Simulation summary

With PBEsol, we obtain for the (100) face of Al₂Lu₂GeSi [Imm2] (4.0 Å thick film) a density of states within about 0.2 eV of the Fermi level of 0.796 states/eV per atom.

With PBEsol, we obtain for PdSeS [P2₁/c] a mean distance from Pd to its 4 nearest neighbours of 2.381 Å.